Computed values

Ga3MnCa3Ge2(10-10) surface (P-62m), 12.0 Å thin film by HISS (remark: doubtful: it includes the strain energy of another functional's geometry) → surface energy γ 0.96 J m⁻²
Al2Cu2Pt(11-20) surface (P3m1), 8.1 Å thin film by DFT (PBEsol) → surface energy γ 1.53 J m⁻²
Cd5S2Se3(11-20) surface (R3m), 8.5 Å thin film by PET-MAD-S 1.6+D3(BJ) (machine-learned potential) → surface energy γ 0.50 J m⁻²
LiBC (P63/mmc), (11-20) surface, 8.2 Å film by revTPSS (remark: doubtful: it includes the strain energy of another functional's geometry) → surface energy γ 2.76 J m⁻²
PdCrO4 (I41md), (110) surface, 8.9 Å film by HSE06 hybrid DFT (remark: doubtful: it includes the strain energy of another functional's geometry) → surface energy γ 1.03 J m⁻²
CuSe2(0001) surface (P63/mmc), 9.7 Å thin film by r2SCAN meta-GGA → surface energy γ 0.66 J m⁻²
Ag3Ca3AsSb2(10-10) surface (P-62m), 19.0 Å thin film by r²SCAN+D3(BJ) (remark: doubtful: it includes the strain energy of another functional's geometry) → surface energy γ 1.07 J m⁻²
BaPdInGa (R3m), (11-20) surface, 8.9 Å film by DFT (PBEsol) → surface energy γ 0.73 J m⁻²
ZnCaAs(010) surface (C2/m), 6.3 Å thin film by DFT (PBEsol) → surface energy γ 0.72 J m⁻²
AlMn2Si(110) surface (P4/mmm), 8.1 Å thin film by HISS (remark: doubtful: it includes the strain energy of another functional's geometry) → surface energy γ -0.11 J m⁻²
Pd5ZrSc4(110) surface (P4/mmm), 9.1 Å thin film by r2SCAN meta-GGA → surface energy γ 1.26 J m⁻²
Pb5S4Te(100) surface (Immm), 8.5 Å thin film by r²SCAN+rVV10+SOC (remark: doubtful: it includes the strain energy of another functional's geometry) → surface energy γ 0.38 J m⁻²
LiSbS(100) surface (P21/m), 8.8 Å thin film by r²SCAN+D4 (remark: doubtful: it includes the strain energy of another functional's geometry) → surface energy γ 0.34 J m⁻²
LaIn3Bi2 (C2/c), (001) surface, 4.6 Å film by r2SCAN meta-GGA → surface energy γ 0.43 J m⁻²
Ga3Al2N2P3 (I-4m2), (100) surface, 7.2 Å film by vdW-DF3-opt2 (remark: doubtful: it includes the strain energy of another functional's geometry) → surface energy γ 0.97 J m⁻²
MoTa2HfC3(11-20) surface (R3m), 6.2 Å thin film by r²SCAN+SOC (remark: doubtful: it includes the strain energy of another functional's geometry) → surface energy γ 3.42 J m⁻²
Al5RhRu4(110) surface (P4/mmm), 8.4 Å thin film by r2SCAN meta-GGA → surface energy γ 2.40 J m⁻²
In3GaPAs3 (P3m1), (11-20) surface, 4.2 Å film by r2SCAN meta-GGA → surface energy γ 0.46 J m⁻²
BiIn5Ag2Ni2(11-20) surface (P3m1), 6.8 Å thin film by HISS (remark: doubtful: it includes the strain energy of another functional's geometry) → surface energy γ 0.57 J m⁻²
hexagonal FeGe (P6/mmm), (10-11) surface, 10.6 Å film by HSE12s (remark: doubtful: it includes the strain energy of another functional's geometry) → surface energy γ 1.77 J m⁻²
Ti2CoGa (P4/mmm), (110) surface, 7.8 Å film by HSE06 hybrid DFT (remark: doubtful: it includes the strain energy of another functional's geometry) → surface energy γ 1.81 J m⁻²
SrCa2Te3 (P-3m1), (10-10) surface, 11.8 Å film by DFT (PBEsol) → surface energy γ 0.93 J m⁻²
HgNaF3(11-20) surface (R3c), 8.8 Å thin film by DFT-LDA (remark: doubtful: it includes the strain energy of another functional's geometry) → surface energy γ 0.45 J m⁻²
TcUC2(001) surface (Pnma), 16.4 Å thin film by HSEsol (remark: doubtful: it includes the strain energy of another functional's geometry) → surface energy γ 3.10 J m⁻²
PtSnTe (Pca21), (100) surface, 9.7 Å film by BEEF-vdW (remark: doubtful: it includes the strain energy of another functional's geometry) → surface energy γ 0.77 J m⁻²
Mg2YGa4 (C2/c), (100) surface, 8.1 Å film by DFT (PBEsol) → surface energy γ 1.02 J m⁻²
Ti2Zr2HfN5(110) surface (I4mm), 6.6 Å thin film by SevenNet-l3i5 (machine-learned potential) → surface energy γ 1.39 J m⁻²
WAl (P4/nmm), (101) surface, 11.3 Å film by SOGGA → surface energy γ 3.19 J m⁻²
Zn3MgSeTe3(010) surface (Cm), 6.4 Å thin film by BEEF-vdW (remark: doubtful: it includes the strain energy of another functional's geometry) → surface energy γ 0.28 J m⁻²
Al4CoIr5(110) surface (P4/mmm), 8.4 Å thin film by r2SCAN meta-GGA → surface energy γ 2.20 J m⁻²
Cd2Mg2STe3(010) surface (Cm), 6.7 Å thin film by HSE06 hybrid DFT → surface energy γ 0.33 J m⁻²
Pd3HfSc2Ge3(010) surface (Amm2), 17.4 Å thin film by HSE06 hybrid DFT (remark: doubtful: it includes the strain energy of another functional's geometry) → surface energy γ 1.78 J m⁻²